First-principles data

| formula | symmetry | method | v_t (polycrystal) [km s⁻¹] | Θ_D (elastic) [K] |
|---|---|---|---|---|
| Ba2ScGaO4F2 | I4/mmm | LDA | 3.596 | 506.1 |
| SnSi₅ | P2₁/m, #11 | GGA-PBEsol | 3.990 | 469.1 |
| HgInGaTe4 | I-4 | PET-OMAD-S (machine-learned potential) | 1.506 | 156.7 |
| Pb₆C₄SnGe | C2, #5 | PET-OMat-S (machine-learned potential) | 1.784 | 204.4 |
| SnGeSi₆O₁₆ | C2/m, #12 | SevenNet-0+D3(BJ) (machine-learned potential) | 5.712 | 920.3 |
| ScMn₂S₃ | Immm, #71 | PET-OMat-S (machine-learned potential) | 3.324 | 426.1 |
| Mg2Cd2TeSe3 | C2 | PET-OMat-S (machine-learned potential) | 1.852 | 199.3 |
| FeMo₃ | Fm3̄m, #225 | EAM (force field) | 3.284 | 445.1 |
| Li₄H₈O₄Br₃Cl | Pm, #6 | SevenNet-0 (machine-learned potential) | 2.197 | 312.3 |
| MgCdGa₄O₈ | F4̄3m, #216 | GGA-PBEsol | 3.319 | 498.4 |
| Sn₃Si₂Ge | I4̄m2, #119 | GFN1-xTB (tight binding) | 2.109 | 233.3 |
| CoCu2Au3In6 | P2/m | SevenNet-0 (machine-learned potential) | 1.234 | 150.7 |
| Hf₄C₃N | Pm3̄m, #221 | GGA-PBE | 3.860 | 547.9 |
| CsRbCd₈As₆ | P2/m, #10 | PET-OMAD-S (machine-learned potential) | 1.751 | 193.8 |
| InGa3B2P6 | C2 | MACE-MPA-0 (machine-learned potential) | 3.196 | 403.8 |
| MnFeTa₂O₈ | Cm, #8 | PET-OMat-S (machine-learned potential) | 3.062 | 432.7 |
| BaSrCa₂F₈ | P2/m, #10 | SevenNet-0+D3(BJ) (machine-learned potential) | 2.615 | 346.6 |
| Na₂Ba₆BiSbO₁₂ | R3̄, #148 | MACE-MPA-0 (machine-learned potential) | 2.483 | 316.1 |
| Al₃PAs₂ | P3m1, #156 | GGA-PBE | 3.622 | 423.3 |
| Mg₃ZnSn₂O₈ | Pm, #6 | rigid-ion Morse (force field) | 3.249 | 485.4 |
| Zn₂SiGeN₄ | Pc, #7 | MACE-MPA-0 (machine-learned potential) | 4.362 | 644.8 |
| SnGeSi₄O₁₂ | C2, #5 | SevenNet-l3i5 (machine-learned potential) | 2.965 | 401.2 |
| ZrHf₅C₂N₄ | C2/m, #12 | PET-MAD-S 1.6 (machine-learned potential) | 3.554 | 510.0 |
| ordered Mg₀.₂₅Zn₀.₇₅Cl₂ | P1, #1 | SevenNet-l3i5 (machine-learned potential) | 1.300 | 136.2 |
| ZrSnGeSi₃N₈ | Pm, #6 | MACE-MPA-0 (machine-learned potential) | 3.085 | 440.4 |
| ScAlTaNbO₈ | Cm, #8 | MACE-MPA-0+D3(BJ) (machine-learned potential) | 3.508 | 498.1 |
| Al₆VGaO₁₂ | R3, #146 | SevenNet-l3i5 (machine-learned potential) | 5.099 | 808.7 |
| MgCdZnO₃ | P2₁/m, #11 | GGA-PBEsol | 3.056 | 462.4 |
| ordered Hf₀.₅Zr₂.₅N₂ | Pm, #6 | PET-MAD-S 1.6 (machine-learned potential) | 3.480 | 469.0 |
| Hg2Zn3S4Se | Imm2 | GGA-PBEsol | 1.983 | 236.5 |
| Ca₄HfZr₃S₁₂ | Pm, #6 | MACE-MPA-0 (machine-learned potential) | 2.584 | 306.1 |
| Y₄Hf₂TiSnO₁₄ | C2/m, #12 | MACE-MPA-0 (machine-learned potential) | 3.910 | 552.7 |